Crystal  Symmetry  System  Theory  Remark  Result
Cd₂NiC₁₀N₄O₈H₁₄Cl₄  P1̄, No. 2  -  r²SCAN  -  shear modulus (Hill average) 8.49 GPa; Young's modulus (Hill average) 22.38 GPa; largest spin moment on one atom 1.684 μB; Poisson's ratio (Hill average) 0.318; longitudinal speed of sound in a polycrystal 3.680 km/s; transverse speed of sound in a polycrystal 1.902 km/s
VNi₇  Fm3̄m, No. 225  -  LDA  doubtful  shear modulus (Hill average) 109.7 GPa; Young's modulus (Hill average) 288.5 GPa; elastic constant C11 344.3 GPa; elastic constant C12 216.4 GPa; elastic constant C44 157.5 GPa; Poisson's ratio (Hill average) 0.314
Lu₅IrIn₄  P4/mmm, No. 123  -  PET-OMat-S (machine-learned potential)  -  shear modulus (Hill average) 30.42 GPa; Young's modulus (Hill average) 79.22 GPa; elastic constant C11 90.71 GPa; elastic constant C12 61.61 GPa; elastic constant C13 52.31 GPa; elastic constant C33 88.21 GPa
AgAlTe2  Pna21  -  MACE-MPA-0 (machine-learned potential)  -  shear modulus (Hill average) 15.09 GPa; Young's modulus (Hill average) 40.18 GPa; Poisson's ratio (Hill average) 0.331; longitudinal speed of sound in a polycrystal 3.422 km/s; transverse speed of sound in a polycrystal 1.720 km/s; elastic Debye temperature 181.4 K
AlSCl  P21/m  -  r2SCAN+D3(BJ)  -  shear modulus (Hill average) 10.36 GPa; Young's modulus (Hill average) 25.70 GPa; Poisson's ratio (Hill average) 0.240
V₂TaC₂  C2/c, No. 15  -  PET-OMat-S (machine-learned potential)  -  shear modulus (Hill average) 124.9 GPa; Young's modulus (Hill average) 317.9 GPa; Poisson's ratio (Hill average) 0.272; longitudinal speed of sound in a polycrystal 6.655 km/s; transverse speed of sound in a polycrystal 3.722 km/s; elastic Debye temperature 549.6 K
V₄C₂InSn  P6̄m2, No. 187  -  r²SCAN  -  shear modulus (Hill average) 92.34 GPa; Young's modulus (Hill average) 231.4 GPa; elastic constant C11 258.9 GPa; elastic constant C12 64.25 GPa; elastic constant C13 124.5 GPa; elastic constant C33 278.2 GPa
SrCoCuZn  R3m  -  PBEsol  doubtful: the cell is unstable against strain in DFT  shear modulus (Hill average) 30.32 GPa; Young's modulus (Hill average) 78.85 GPa; elastic constant C11 162.0 GPa; elastic constant C12 62.51 GPa; elastic constant C13 19.23 GPa; elastic constant C33 98.93 GPa
Cr₄AgCdSe₈  F4̄3m, No. 216  -  PET-OMat-S (machine-learned potential)  -  shear modulus (Hill average) 21.03 GPa; Young's modulus (Hill average) 56.89 GPa; elastic constant C11 86.63 GPa; elastic constant C12 52.97 GPa; elastic constant C44 24.42 GPa; Poisson's ratio (Hill average) 0.352
TaRh₂Al  P4/mmm, No. 123  -  PET-MAD-S 1.6 (machine-learned potential)  -  shear modulus (Hill average) 90.89 GPa; Young's modulus (Hill average) 237.3 GPa; elastic constant C11 341.3 GPa; elastic constant C12 104.4 GPa; elastic constant C13 153.5 GPa; elastic constant C33 328.9 GPa
Sc2In3AlN6  P3m1  -  PBEsol  -  shear modulus (Hill average) 120.5 GPa; Young's modulus (Hill average) 301.4 GPa; elastic constant C11 377.7 GPa; elastic constant C12 127.0 GPa; elastic constant C13 99.40 GPa
MnPt₄Co₅  P4/m, No. 83  -  SevenNet-0 (machine-learned potential)  -  shear modulus (Hill average) 54.19 GPa; Young's modulus (Hill average) 148.5 GPa; elastic constant C11 257.2 GPa; elastic constant C12 155.0 GPa; elastic constant C13 167.3 GPa; elastic constant C33 227.9 GPa
Mn2Ni5Co  P3m1  -  SevenNet-l3i5 (machine-learned potential)  -  shear modulus (Hill average) 95.79 GPa; Young's modulus (Hill average) 258.4 GPa; elastic constant C11 438.3 GPa; elastic constant C12 247.4 GPa; elastic constant C13 191.6 GPa; elastic constant C33 430.2 GPa
PtHgF₆  R3̄, No. 148  -  r²SCAN  -  shear modulus (Hill average) 11.27 GPa; Young's modulus (Hill average) 30.78 GPa; elastic constant C11 51.10 GPa; elastic constant C12 26.11 GPa; elastic constant C13 34.29 GPa
PbLa₂O₄  Fd3̄m, No. 227  -  MACE-MPA-0 (machine-learned potential)  -  shear modulus (Hill average) 17.81 GPa; Young's modulus (Hill average) 49.29 GPa; elastic constant C11 92.87 GPa; elastic constant C12 59.79 GPa; elastic constant C44 18.71 GPa; Poisson's ratio (Hill average) 0.384
LiO2I  P42/ncm  -  PBEsol+D3  -  shear modulus (Hill average) 24.87 GPa; Young's modulus (Hill average) 64.83 GPa; elastic constant C11 84.98 GPa; elastic constant C12 65.70 GPa; elastic constant C13 30.56 GPa
Ti4CoHg3  P4/mmm  on the lattice of Ti4CoZn3  PET-OMat-S (machine-learned potential)  -  shear modulus (Hill average) 15.87 GPa; Young's modulus (Hill average) 46.55 GPa; elastic constant C11 266.4 GPa; elastic constant C12 202.4 GPa; elastic constant C13 233.2 GPa; elastic constant C33 247.6 GPa
Ni₆In₂SnSb  Pmm2, No. 25  -  PET-OMat-S (machine-learned potential)  -  shear modulus (Hill average) 47.76 GPa; Young's modulus (Hill average) 126.9 GPa; Poisson's ratio (Hill average) 0.329; longitudinal speed of sound in a polycrystal 4.657 km/s; transverse speed of sound in a polycrystal 2.353 km/s; elastic Debye temperature 312.8 K
Na₉NTe₃  Pm3̄m, No. 221  -  PBEsol  -  shear modulus (Hill average) 14.45 GPa; Young's modulus (Hill average) 36.25 GPa; elastic constant C11 40.66 GPa; elastic constant C12 16.59 GPa; elastic constant C44 16.33 GPa
WIr₃Co₂  C2/m, No. 12  -  MACE-MPA-0 (machine-learned potential)  -  shear modulus (Hill average) 150.0 GPa; Young's modulus (Hill average) 382.5 GPa; Poisson's ratio (Hill average) 0.275; longitudinal speed of sound in a polycrystal 5.214 km/s; transverse speed of sound in a polycrystal 2.904 km/s; elastic Debye temperature 402.7 K
CuHgAlTe3  Cm  -  PBEsol  -  shear modulus (Hill average) 20.68 GPa; Young's modulus (Hill average) 54.70 GPa; Poisson's ratio (Hill average) 0.323; longitudinal speed of sound in a polycrystal 3.513 km/s; transverse speed of sound in a polycrystal 1.798 km/s
SrAg₆Si₂  P4/mmm, No. 123  keeping the CaAg₆Si₂ lattice  HSE06  doubtful  shear modulus (Hill average) 39.12 GPa; Young's modulus (Hill average) 102.8 GPa; elastic constant C12 59.10 GPa; elastic constant C33 133.4 GPa; Poisson's ratio (Hill average) 0.314; longitudinal speed of sound in a polycrystal 4.295 km/s
CrNi₁₂Sn₃  P4/mmm, No. 123  -  SevenNet-l3i5 (machine-learned potential)  -  shear modulus (Hill average) 61.01 GPa; Young's modulus (Hill average) 164.2 GPa; elastic constant C11 239.7 GPa; elastic constant C12 148.8 GPa; elastic constant C13 147.8 GPa; elastic constant C33 231.9 GPa
Ta₂Nb₂TiN₅  P6̄m2, No. 187  -  PET-OMat-S (machine-learned potential)  -  shear modulus (Hill average) 205.8 GPa; Young's modulus (Hill average) 505.5 GPa; elastic constant C11 580.9 GPa; elastic constant C12 170.3 GPa; elastic constant C13 139.2 GPa; elastic constant C33 737.3 GPa